Simulation summary

| Crystal | Case | Theory | Remark | Shortest O–Cu bond length [angstrom] | max. O-Cu bond distance [angstrom] | O–Si(ads) bond length [angstrom] |
|---|---|---|---|---|---|---|
| bare, unpassivated (111) Cu₂O | surface O atom (bonded to 2 Cu, and to Si of the adsorbate; 0.8 Å above the adsorbate-free surface's top heavy atom) beside reacted trisilylamine (split into H8NSi3 (on Cu and O) and H (on Cu)), coverage 0.81 per nm² | r2SCAN+rVV10 | another termination may be more stable; the surface is metastable, as it has a lower form; other products may be lower | 1.84 | 1.87 | 1.63 |